First-principles data

hydroxylated α-cristobalite SiO2(101) (single silanols, 4.9 OH/nm²), O atom (in CHCl3MoO2; bonded to C and Mo; accepting an H bond from O; one of 2 alike) of the adsorbed product of the step O-MoCl4* + HCOOH → O-MoCl3(O2CH)* + HCl (earlier: MoCl5 binds at O-H and loses Cl as HCl), θ = 0.61 nm⁻² by PBEsol ΔSCF on r²SCAN+rVV10 geometries (remark: its lab check passed, but had no case like this; the product may have lower forms) => core-level O 1s binding energy (from the vacuum level of the adsorbate-free surface, calibrated to one measured line) 538.77 eV, core-level O 1s binding-energy shift (relative to the substrate's own line) 0.83 eV
a-InGaZnO4 with OH coverage of 6.9 nm⁻², surface O atom (bonded to 2 H and In; donating an H bond to Cl, donating an H bond to O; 0.3 Å above the adsorbate-free surface's top heavy atom) beside intact adsorbed ZrCl4, θ = 0.86 nm⁻² by PBEsol ΔSCF on r²SCAN+rVV10 geometries (remark: its lab check passed, but had no case like this; one small patch, and a learned potential made the glass; the surface is metastable, as it has a lower form; a bond of the surface opens) => core-level O 1s binding energy (from the vacuum level of the adsorbate-free surface, calibrated to one measured line) 537.62 eV, core-level O 1s binding-energy shift (relative to the substrate's own line) 2.97 eV
amorphous Al2O3 with 7.2 OH per nm², surface O atom (bonded to 2 Al; accepting an H bond from O; 2.5 Å below the surface's top heavy atom) by HSE06 ΔSCF on r²SCAN+rVV10 geometries (remark: one small patch, and a learned potential made the glass; the surface is metastable, as it has a lower form) => core-level O 1s binding energy (from the vacuum level, calibrated to one measured line) 535.78 eV, core-level O 1s binding-energy shift (relative to the substrate's own line) -0.21 eV
hydroxylated monoclinic HfO2(-111) surface (2.3 terminal OH/nm², 2.3 bridging OH/nm²), surface O atom (bonded to Hf, and to Hf of the adsorbate; accepting an H bond from O; level with the adsorbate-free surface's top heavy atom) beside the adsorbed product of the step O-Hf(C5H5)(NMe2)2* + O3 → O-Hf(NMe2)2(C5H5O3)* (earlier: HfCp(NMe2)3 binds at O-H and loses NMe2 as HNMe2), θ = 0.76 nm⁻² by r²SCAN ΔSCF on r²SCAN+rVV10 geometries (remark: its lab check passed, but had no case like this; the product may have lower forms) => core-level O 1s binding energy (from the vacuum level of the adsorbate-free surface, calibrated to one measured line) 535.02 eV, core-level O 1s binding-energy shift (relative to the substrate's own line) -0.19 eV, initial-state part of the O 1s shift (relative to the substrate's own line) -0.16 eV, final-state (screening) part of the O 1s shift (relative to the substrate's own line) -0.03 eV